{"formula": "amorphous form of InGaZnO₄", "case": "O atom (bonded to 1 Ga and 2 Zn; 3.39 Å from the defect) at an O vacancy holding two H (charge +2; as one H on metal and a hydroxyl; the missing O was bonded to 1 Ga and 3 Zn; nearest metals Zn at 1.8 Å, Zn at 1.9 Å, Zn at 2.7 Å, Ga at 3.1 Å and In at 3.4 Å)", "xc": "LAK on r²SCAN geometries", "remark": "such values missed their lab check; a learned potential made the glass", "quadrupole coupling C_Q of ¹⁷O [MHz]": 3.42}